{"formula": "Zr4PtZn", "sg": "C2/m", "case": "(100) surface, 10.9 Å film", "xc": "PBEsol", "average nearest-neighbour interatomic distance [Å]": 2.772, "slab thickness d between the centres of the outermost atoms [Å]": 8.952, "separation of the closest pair of atoms [Å]": 2.661}
{"formula": "ScBr2Cl", "sg": "Pm", "xc": "r2SCAN+D3(BJ)", "atomic volume [Å3/atom]": 30.2}
{"formula": "Hf3ZrS8", "sg": "C2/m", "case": "neutral S vacancy (site 3 of 4), 24-atom cell, from the pure elements", "xc": "PBE+D3(BJ)", "E_form [eV]": 4.25}
{"formula": "Ga2SeS", "sg": "P63mc", "case": "sheet, 2 layers", "xc": "PBE+D3(BJ)", "cleavage energy Ecl [J m⁻²]": 0.30}
{"formula": "As2S3", "sg": "C2/m", "case": "Se atom occupying an As lattice site (6-fold site), on 1 of 12 sublattice sites", "xc": "r2SCAN+D3(BJ)-ATM", "remark": "doubtful: it includes the strain energy of another functional's geometry", "substitution energy E_sub [eV]": 1.70}
{"formula": "ordered Si0.25Ge0.75", "sg": "Cc", "xc": "GFN1-xTB (tight binding)", "atomic volume [Å3/atom]": 21.9}
{"formula": "HfWO4", "sg": "P4/mmm", "case": "(101) surface, 5.8-Å-thick slab", "xc": "PET-OMat-S (machine-learned potential)", "specific surface energy [J m⁻²]": 1.03}
{"formula": "CdSiAs2", "sg": "R3m", "xc": "PBE", "density of states within about 0.2 eV of the Fermi energy [states/eV per atom]": 0.291}
{"formula": "InTiF4", "sg": "P-43m", "xc": "PBE", "highest spin moment of any atom [μB]": 0.660}
{"formula": "TiTaS2Te2", "sg": "C2/m", "xc": "PBE+D3(BJ)", "density of states within about 0.2 eV of the Fermi energy [states/eV per atom]": 0.565}
{"formula": "Cs2PdI2Br4", "sg": "I4/mmm", "xc": "LDA", "E_form [eV/atom]": -1.31}
{"formula": "FeNi", "sg": "R-3m", "case": "neutral O interstitial, 32-atom cell", "xc": "PBEsol", "density of states within about 0.4 eV of the Fermi energy [states/eV per atom]": 1.110, "spin polarisation of the electronic states near the Fermi level [%]": -34.30}